Simulation summary

p(2×1)-O/W(110) (0.5 ML, threefold hollow), surface W atom (bonded to 2 O and 10 W, and to In of the adsorbate; 1.2 Å below the adsorbate-free surface's top heavy atom) beside the adsorbed product of the step InMe3 → InMe2* + Me*, coverage 0.88 per nm² by r²SCAN+rVV10 (remark: the product may have lower forms) => shortest W–O bond 2.05 Å, longest W-O bond distance 2.09 Å, minimum bond distance r$_{min}$(W–W) 2.64 Å, largest bond length d(W–W) 3.20 Å, d(W–In_ads) 3.15 Å